the gas-phase dissociation SiH2Me → SiH2 + CH3 was studied in ωB97M-V//ωB97X-D3(BJ) (remark: not checked against measurements), where its bond dissociation energy at 0 K equals 2.66 eV.
the gas-phase dissociation Al(vinyl) → Al + C2H3 was studied in PBE0-D3(BJ)//ωB97X-D3(BJ) (remark: not checked against measurements), where its bond dissociation energy at 0 K equals 3.29 eV.
the unimolecular gas-phase decomposition of Sb(CF3)3 to Sb(CF3)2 + CF3 was studied in r2SCAN-D4//ωB97X-D3(BJ) (remark: not checked against measurements), where its bond dissociation energy at 0 K equals 2.17 eV.
Within PBE0-D3(BJ)//ωB97X-D3(BJ), the gas-phase dissociation Ru(CO)3(tBu-dad) → Ru(CO)2(tBu-dad) + CO (tBu-dad: 1,4-di-tert-butyl-1,4-diazabutadiene) (remark: not checked against measurements; a ground state's spin is unsure) is found to have a bond dissociation energy at 0 K of 1.57 eV.
the gas-phase dissociation ZnCl2(SMe2) → ZnCl2 + Me2S was studied in PBE0-D3(BJ)//ωB97X-D3(BJ) (remark: not checked against measurements), where its bond dissociation energy at 0 K equals 0.81 eV.
Within r2SCAN-D4//ωB97X-D3(BJ), the gas-phase dissociation Ir(Me-amd)(C2H4) → Ir(C2H4) + Me-amd (Me-amd: N,N'-dimethylacetamidinato) (remark: not checked against measurements) is found to have a bond dissociation energy at 0 K of 3.57 eV.
the gas-phase dissociation CHCl=CHCl → CHClCH + Cl (parent molecule: (Z)-1,2-dichloroethylene) was studied in PBE0-D3(BJ)//ωB97X-D3(BJ) (remark: not checked against measurements), where its bond dissociation energy at 0 K equals 4.03 eV.
Within B2GP-PLYP-D3(BJ)//ωB97X-D3(BJ), cleavage of the Mo(CO)–Cl bond in gas-phase MoCl(CO) (remark: not checked against measurements) is found to have a bond dissociation energy at 0 K of 4.88 eV.
the gas-phase dissociation ZrCl(OMe) → ZrCl + OCH3 was studied in ωB97M-V//ωB97X-D3(BJ) (remark: not checked against measurements; a ground state's spin is unsure), where its bond dissociation energy at 0 K equals 5.17 eV.
Within PBE0-D3(BJ)//ωB97X-D3(BJ), cleavage of the Al(OSiH3)–H bond in gas-phase AlH(OSiH3) (remark: not checked against measurements) is found to have a bond dissociation energy at 0 K of 1.47 eV.
cleavage of the CBr2I–F bond in gas-phase CFBr2I was studied in ωB97M-V//ωB97X-D3(BJ) (remark: not checked against measurements), where its bond dissociation energy at 0 K equals 4.42 eV.
cleavage of the Si2H5–Cl bond in gas-phase Si2H5Cl (parent molecule: chlorodisilane) was studied in B2GP-PLYP-D3(BJ)//ωB97X-D3(BJ) (remark: not checked against measurements), where its bond dissociation energy at 0 K equals 4.46 eV.
Within PBE0-D3(BJ)//ωB97X-D3(BJ), the gas-phase dissociation S(OMe)2 → S(OMe) + OCH3 (remark: not checked against measurements) is found to have a bond dissociation energy at 0 K of 2.56 eV.
the gas-phase dissociation SiCl3(OMe) → SiCl3 + OCH3 was studied in ωB97M-V//ωB97X-D3(BJ) (remark: not checked against measurements), where its bond dissociation energy at 0 K equals 5.03 eV.
the gas-phase dissociation ZnMe(CH2Ph) → Zn(CH2Ph) + CH3 was studied in r2SCAN-D4//ωB97X-D3(BJ) (remark: not checked against measurements), where its bond dissociation energy at 0 K equals 2.81 eV.
cleavage of the ZnI–H bond in gas-phase ZnHI was studied in PBE0-D3(BJ)//ωB97X-D3(BJ) (remark: not checked against measurements), where its bond dissociation energy at 0 K equals 3.10 eV.
the gas-phase diatomic CdO dissociating to Cd + O was studied in PBE0-D3(BJ)//ωB97X-D3(BJ) (remark: not checked against measurements; the neutral has a lower form), where its bond dissociation energy at 0 K equals 0.84 eV.
Within ωB97M-V//ωB97X-D3(BJ), the gas-phase dissociation Ir(EtCp)(C2H4)2 → Ir(EtCp)(C2H4) + C2H4 (remark: not checked against measurements) is found to have a bond dissociation energy at 0 K of 2.07 eV.
Within PBE0-D3(BJ)//ωB97X-D3(BJ), the gas-phase dissociation W(O)Me2 → WMe2 + O (remark: not checked against measurements; a ground state's spin is unsure) is found to have a bond dissociation energy at 0 K of 7.45 eV.
Within ωB97M-V//ωB97X-D3(BJ), the gas-phase dissociation Y(MeCp) → Y + MeCp (remark: not checked against measurements; a ground state's spin is unsure; an atom's spin-orbit lowering may be too small) is found to have a bond dissociation energy at 0 K of 3.98 eV.
Within PBE0-D3(BJ)//ωB97X-D3(BJ), the gas-phase dissociation IrCp(PH3) → IrCp + PH3 (remark: not checked against measurements) is found to have a bond dissociation energy at 0 K of 2.46 eV.
Within ωB97M-V//ωB97X-D3(BJ), the gas-phase dissociation BCl(OiPr) → BCl + OiPr (remark: not checked against measurements) is found to have a bond dissociation energy at 0 K of 4.10 eV.
the gas-phase dissociation Ga(NMe2)2 → Ga(NMe2) + NMe2 was studied in B2GP-PLYP-D3(BJ)//ωB97X-D3(BJ) (remark: not checked against measurements), where its bond dissociation energy at 0 K equals 1.08 eV.
Within B2GP-PLYP-D3(BJ)//ωB97X-D3(BJ), cleavage of the AlH(NCO)–H bond in gas-phase AlH2(NCO) (remark: not checked against measurements) is found to have a bond dissociation energy at 0 K of 3.52 eV.
cleavage of the SiH2–I bond in gas-phase SiH2I was studied in PBE0-D3(BJ)//ωB97X-D3(BJ) (remark: not checked against measurements), where its bond dissociation energy at 0 K equals 2.54 eV.
Within B2GP-PLYP-D3(BJ)//ωB97X-D3(BJ), the gas-phase dissociation GeH2(CF3) → GeH(CF3) + H (remark: not checked against measurements) is found to have a bond dissociation energy at 0 K of 2.27 eV.
cleavage of the GeCl–F bond in gas-phase GeFCl was studied in B2GP-PLYP-D3(BJ)//ωB97X-D3(BJ) (remark: not checked against measurements), where its bond dissociation energy at 0 K equals 5.42 eV.
the gas-phase dissociation AlCl(NEtMe) → AlCl + NEtMe was studied in CCSD(T)//ωB97X-D3(BJ) (remark: not checked against measurements), where its bond dissociation energy at 0 K equals 1.89 eV.
Within B2GP-PLYP-D3(BJ)//ωB97X-D3(BJ), the gas-phase dissociation Mo(MeCp)(CO)(NO) → Mo(MeCp)(NO) + CO (remark: not checked against measurements; the double hybrid and the other functionals disagree; a ground state's spin is unsure; spin-contaminated) is found to have a bond dissociation energy at 0 K of 3.20 eV.
the gas-phase dissociation CoO → Co + O was studied in PBE0-D3(BJ)//ωB97X-D3(BJ) (remark: not checked against measurements), where its bond dissociation energy at 0 K equals 3.90 eV.
cleavage of the HfHF–H bond in gas-phase HfH2F was studied in CCSD(T)//ωB97X-D3(BJ) (remark: not checked against measurements; a structure keeps a stray imaginary mode), where its bond dissociation energy at 0 K equals 3.12 eV.
Within CCSD(T)//ωB97X-D3(BJ), the gas-phase dissociation TiCl3I → TiCl2I + Cl (remark: not checked against measurements; some of this molecule's thresholds have a large triples correction) is found to have a bond dissociation energy at 0 K of 4.00 eV.